Simulation summary

ordered MnGa0.5Al0.5 (Pmmm, #47), AFM, alternating (001) planes
functional: DFT (PBE)
atomic volume: 14 Å3/atom

VAsBr, ultrathin sheet, under an in-plane biaxial strain of +1%
functional: DFT (PBE)
density of states within about 0.2 eV of the Fermi energy: 0.604 states/eV per atom
spin polarisation near the Fermi level: -24.57 %
total energy per atom referenced to zero strain: 2.296 meV atom⁻¹
mean normal membrane stress (tension positive): 0.816 N/m

olivine-type MgAl2S4, under biaxial strain of +1.5% in the (010) plane
functional: DFT (PBEsol)
total energy per atom referenced to zero strain: 3.710 meV atom⁻¹
mean biaxial stress (tension positive): 2.104 GPa

GaAl2P2Sb (Imm2), on the lattice of GaAl2P2As
functional: DFT (PBEsol)
modulus of rigidity (Hill average): 38.61 GPa
Young's modulus E in the Hill approximation: 102.8 GPa

CsPbHBr2 (P4/mmm)
functional: SevenNet-l3i5 (machine-learned potential)
heat of formation: -0.9 eV/atom

Ga4PAs2Sb (Amm2)
functional: SevenNet-l3i5+D3(BJ) (machine-learned potential)
remark: without LO-TO splitting
highest Γ-point phonon frequency: 329 cm-1

α-WB (I41/amd, #141), under biaxial strain of -1% in the (001) plane
functional: DFT (LDA)
strain component in the direction normal to (001): 0.876 %

Ge3Si3P4As2, sheet, +4% biaxial strain in its plane
functional: PET-OMat-S+D3(BJ) (machine-learned potential)
total energy per atom referenced to zero strain: 27.48 meV atom⁻¹
mean normal membrane stress (tension positive): 3.246 N/m